monoclinic BiSbTe3 (P2/m), V_Bi
functional: DFT-HSE06
transition level above valence band (+1/-3): 0.20 eV
transition level below conduction band (+1/-3): 0.45 eV

triclinic ZnTaO3F (P-1), Eu_Zn
functional: r2SCAN with HSE06 band edges
transition level above valence band (+2/+1): 0.85 eV
transition level below conduction band (+2/+1): 5.12 eV
transition level above valence band (+1/0): 3.72 eV
transition level below conduction band (+1/0): 2.26 eV

zinc-blende cadmium telluride, Y_Cd
functional: r2SCAN+rVV10 with HSE06 band edges
transition level above valence band (+1/0): 1.56 eV
transition level below conduction band (+1/0): 0.01 eV

CaSc2TiO6 (R3), Nb on Ti's site
functional: DFT-HSE06
transition level above valence band (+1/0): 4.22 eV
transition level below conduction band (+1/0): 0.98 eV

MgZrIrIn (F-43m), Ge on In's site
functional: DFT-HSE06
transition level above valence band (+1/0): 1.09 eV
transition level below conduction band (+1/0): 0.01 eV

YCo3O6 (C2/m), V on Co's site, site 4h at 0 0.17 0.5
functional: r2SCAN with HSE06 band edges
transition level above valence band (+2/+1): 1.33 eV
transition level below conduction band (+2/+1): 2.84 eV
transition level above valence band (+1/0): 2.36 eV
transition level below conduction band (+1/0): 1.81 eV
transition level above valence band (0/-1): 3.06 eV
transition level below conduction band (0/-1): 1.11 eV

diamond cubic Si (Fd-3m), Se on Si's site next to Te on Si's site
functional: DFT-r2SCAN
transition level above valence band (+2/+1): 0.43 eV
transition level above valence band (+1/0): 0.70 eV

AgAuO2 (P21/c), N on O's site
functional: DFT-HSE06
transition level above valence band (0/-1): 1.26 eV
transition level below conduction band (0/-1): 0.56 eV

orthorhombic Ba2Sn (Pnma), Gd_Ba, Wyckoff position 4c at (0.15, 0.25, 0.58)
functional: DFT-HSE06
remark: further charges may be stable; 4f levels left out
transition level above valence band (+1/0): 0.36 eV
transition level below conduction band (+1/0): 0.00 eV

orthorhombic calcium titanate, La_Ca
functional: DFT-HSE06
remark: further charges may be stable; By its imaginary polar vibration the perfect crystal would distort at 0 K, and these numbers are for the undistorted form
transition level above valence band (+1/0): 3.92 eV
transition level below conduction band (+1/0): 0.00 eV

monoclinic ordered Hf0.5Zr0.5O2 (Pc), Al_Zr–Al_Hf complex, ordered mixed crystal
functional: PBE0
remark: the host may rearrange around Al_Hf–Al_Zr(0)
transition level above valence band (0/-2): 1.88 eV

trigonal AgScP2Se6 (P-31c), Br_Se
functional: DFT-HSE06
remark: further charges may be stable
transition level above valence band (+1/-1): 1.04 eV
transition level below conduction band (+1/-1): 1.35 eV

orthorhombic BaB2Se4 (Cccm), Eu_Ba
functional: r2SCAN+rVV10 with HSE06 band edges
transition level above valence band (+1/0): 0.42 eV
transition level below conduction band (+1/0): 2.12 eV

orthorhombic Sr4RhTaO8 (Cmmm), V_Sr, Wyckoff position 4j (0, 0.15, 0.5)
functional: r2SCAN with HSE06 band edges
remark: further charges may be stable
transition level above valence band (-1/-2): 0.90 eV
transition level below conduction band (-1/-2): 2.60 eV

low quartz (silica), V_Si
functional: PBE0
remark: the host may rearrange around v_Si(-2)
transition level above valence band (0/-2): 4.66 eV

tetragonal AgMg2InSe4 (I-42m), Fe_Mg
functional: r2SCAN+rVV10 with HSE06 band edges
transition level above valence band (+1/0): 0.93 eV
transition level below conduction band (+1/0): 1.29 eV

KPO3 (P21/c), S on O's site, site 4e at 0.27 0.55 0.03
functional: r2SCAN with HSE06 band edges
remark: further charges may be stable
transition level above valence band (+2/0): 1.39 eV
transition level below conduction band (+2/0): 5.65 eV

SrLaAsSe (R3m), C on As's site
functional: DFT-HSE06
transition level above valence band (0/-1): 0.69 eV
transition level below conduction band (0/-1): 0.68 eV

cubic Li3TlTiS4 (P-43m), F_S
functional: r2SCAN+rVV10 with HSE06 band edges
transition level above valence band (+1/0): 2.66 eV
transition level below conduction band (+1/0): 0.94 eV
transition level above valence band (0/-1): 3.48 eV
transition level below conduction band (0/-1): 0.12 eV

rhombohedral silver tantalate (R-3c), Ag_i
functional: r2SCAN with HSE06 band edges
remark: further charges may be stable
transition level above valence band (+2/+1): 1.58 eV
transition level below conduction band (+2/+1): 1.79 eV

α-magnesium orthogermanate, Li_Mg, on the 4a site, fractional coordinates 0, 0, 0
functional: DFT-HSE06
remark: further charges may be stable
transition level above valence band (0/-1): 0.96 eV
transition level below conduction band (0/-1): 4.51 eV

rhombohedral BaZn3V2O8(OH)2 (R-3m), N_O, Wyckoff position 6c at (0, 0, 0.21)
functional: r2SCAN with HSE06 band edges
remark: By its imaginary polar vibration the perfect crystal would distort at 0 K, and these numbers are for the undistorted form
transition level above valence band (0/-1): 1.70 eV
transition level below conduction band (0/-1): 2.96 eV

cubic Tb₃Cu₃Sb₄ (I4̄3d, #220), antisite copper on the terbium sublattice
functional: DD-RSH-CAM
remark: further charges may be stable; 4f levels left out
transition level above valence band (0/-1): 0.01 eV
transition level below conduction band (0/-1): 0.35 eV
transition level above valence band (-1/-2): 0.05 eV
transition level below conduction band (-1/-2): 0.31 eV

cubic calcium indate (Fd-3m), Ca_i
functional: DFT-HSE06
remark: further charges may be stable
transition level above valence band (+2/+1): 3.36 eV
transition level below conduction band (+2/+1): 0.20 eV
transition level above valence band (+1/0): 3.51 eV
transition level below conduction band (+1/0): 0.05 eV